silanol-terminated SiO2 (α-cristobalite, (101) face) with 4.9 single ≡Si–OH sites per nm², O atom (in C6H20HfN3O3Sn; bonded to Hf and Sn; accepting an H bond from O) of the adsorbed product of the step Sn-O-H* + Hf(NMe2)4 → Sn-O-Hf(NMe2)3* + HNMe2 (earlier: SnCl4 binds at O-H and loses Cl as HCl, then H2O replaces the grafted group's Cl with OH, releasing HCl (three times)), coverage 0.61 per nm² by r²SCAN on r²SCAN+rVV10 geometries (remark: the product may have lower forms) => Bader charge of O (ground state) -1.24 e, Bader charge of O (with the core hole, counting its charge) -0.76 e, adsorbate's gain of Bader electrons with the core hole (which overstates the charge transfer) 0.16